First-principles data

According to DFT-r2SCAN, an In atom (bonded to 5 O; 3.35 Å from the defect) (the higher in shift of 2 such) at an O vacancy holding one H (charge +1; as H on metal; the missing O was bonded to 1 In and 3 Zn; nearest metals Zn at 1.9 Å, Zn at 2.3 Å, In at 2.6 Å, Zn at 2.9 Å and Ga at 3.2 Å) in amorphous InGaZnO<sub>4</sub> quenched at 270 K/ps (remark: not checked against measurements; a learned potential made the glass; includes a lasting rearrangement of the glass; without the cell's charged background, about 0.2 eV higher per unit of positive charge; with the core hole its sign may differ) has an In 1s BE shift (initial state only) vs. mean In BE of the defect-free film of -0.09 eV and an initial-state ΔBE(In 1s) vs. the same atom without the defect of -0.36 eV.